First-principles data

crystal  space group  functional  remark  alloy formation enthalpy from the I4/mmm parent compounds Gd2CuO4 and Y2CuO4 [meV per atom]
gadolinium yttrium copper oxide (GdY3Cu2O8)  Amm2  MACE-MPA-0 (machine-learned potential)  doubtful: the cell and its end members may not have kept one structure  -0.684